Computed values

r²SCAN on r²SCAN+rVV10 geometries gives the reaction Ge-Se + H2S → Ge-SH + H-Se of one molecule with one Ge-Se bond in amorphous phase of GeSe₂ (at one 2.39 Å bond picked as typical, with the attacked Ge bonded to 4 Se, and the leaving Se to 1 Se and 1 Ge at an angle of 102° to the bond) (remark: barely checked against measurements; a learned potential made the glass; probably about 0.2 eV too low, to judge by coupled cluster on molecules; the highest of 3 saddles) a reaction barrier measured from the molecule's most stable state beside the bond of 0.65 eV.

HSE06-D3(BJ)//r²SCAN+rVV10 predicts that the reaction SiH2CH3* + H* → SiH2* + CH4(g) (elimination from an adsorbed fragment; the group's CH3 leaves with the other site's H) at two neighbouring rebonded atoms at a step's foot (Si-SiH2CH3 and Si-H) on otherwise H-covered Si(001)-2×1 with rebonded SB steps (4.73 nm² cell) (remark: not checked against measurements) has an E_a from the start of the path of 2.89 eV.